| Compound | Space group | System | Method | Remark | Substitutional energy [eV] |
|---|---|---|---|---|---|
| tetragonal Cu3AsS4 | - | substitutional lead on the copper site (site 1 of 2), substituted fraction x = 1/15 | hybrid DFT (HSE06) | doubtful: it includes the strain energy of another functional's geometry | 1.56 |
| SrN6 | Fddd | substitutional silicon on the nitrogen site (3-fold site), substituted fraction x = 1/36 | SCAN+rVV10 | doubtful: it includes the strain energy of another functional's geometry | 2.90 |
| La3ZnAlS7 | P63 | substitutional lutetium on the lanthanum site, substituted fraction x = 1/12 | DFT (PBEsol) | - | 0.95 |
| Ga5AlAs2Sb4 | Pmm2 | substitutional bismuth on the antimony site (site 4 of 4), substituted fraction x = 1/8 | optB86b-vdW | doubtful: it includes the strain energy of another functional's geometry | 0.52 |
| CoNi5 | Cmmm | Au substituting for Ni (site 2 of 3), 1 in 30 | PET-OMat-S (machine-learned potential) | - | 0.64 |
| HfPd3Te7Se | P3m1 | substitutional lead on the palladium site (site 3 of 3), substituted fraction x = 1/9 | MACE-MPA-0 (machine-learned potential) | doubtful: it includes the strain energy of another functional's geometry | 1.00 |
| wurtzite-stannite Cu2ZnSiSe4 | - | substitutional boron on the zinc site, substituted fraction x = 1/4 | r2SCAN+D3(BJ)-ATM | doubtful: it includes the strain energy of another functional's geometry | 3.48 |
| CeNiAs | P-6m2 | substitutional aluminum on the arsenic site, substituted fraction x = 1/8 | DFT (PBEsol) | - | 2.19 |